orthorhombic ordered Hf0.75Ti0.25TaSi (Amm2), -1% biaxial strain in the (001) plane; DFT-PBEsol; average volume per atom 16.3 Å3/atom